Calculated properties

r2SCAN ΔSCF on r2SCAN+rVV10 geometries run on bare Cu(111), surface Cu atom (bonded to 2 H and 9 Cu; 0.1 Å above the adsorbate-free surface's top heavy atom; one of 2 alike) beside reacted H2 (split into 2 × H (on Cu)), coverage 1.14 per nm² (remark: other products may be lower) finished: Cu 2p3/2 BE (vs. EF, one-point calibration to experiment) = 932.73 eV, ΔEB(Cu 2p3/2) relative to the substrate line = -0.07 eV, Cu 2p3/2 initial-state shift vs. the substrate line = -0.09 eV, final-state relaxation term in BE(Cu 2p3/2) − BE(substrate Cu 2p3/2) = 0.02 eV